{"compound": "MgSrF4", "space_group": "P4/nmm, tetragonal", "method": "GLLB-SC", "electron band mass [m₀]": 0.61}
{"compound": "ordered LaI1.5Br1.5", "space_group": "P-6, hexagonal", "method": "PET-MAD-S 1.6 (machine-learned potential)", "remark": "without LO-TO splitting", "highest-frequency Γ mode without LO–TO splitting [cm⁻¹]": 148}
{"compound": "ordered Hf0.5Zr0.5N", "space_group": "P4/mmm, tetragonal", "method": "GGA-PBEsol", "lattice parameter a [Å]": 3.200, "c-axis lattice parameter [Å]": 4.530, "ρ [g/cm^3]": 10.66, "avg. NN distance rNN [Å]": 2.263, "d_min(N–first shell) [Å]": 2.263, "distance from N to its farthest first-shell neighbor [Å]": 2.265}
{"compound": "FeLiSb", "space_group": "P4/nmm, tetragonal", "method": "SevenNet-0 (machine-learned potential)", "formation energy per atom [eV atom⁻¹]": -0.29}
{"compound": "AlMoTi", "space_group": "F-43m, cubic", "method": "EAM (force field)", "V/N [Å³/atom]": 21.4}
{"compound": "alpha-AlPO4", "method": "GGA-PBE", "remark": "doubtful", "direction-averaged hole mass mh (harmonic mean) [m₀]": 3.804}
{"compound": "MgCd3SSe3", "space_group": "R3m", "method": "GGA-PBEsol", "calculated energy gap [eV]": 0.83}
{"compound": "Zn3S2Se", "space_group": "C222, orthorhombic", "system": "[010] axis strained uniaxially by +2.4%", "method": "GGA-PBE", "lattice parameter a [Å]": 3.817, "b lattice parameter [Å]": 6.924, "c-axis lattice parameter [Å]": 8.800, "ρ [g/cm^3]": 4.844, "avg. NN distance rNN [Å]": 2.419, "d_min(S–first shell) [Å]": 2.395}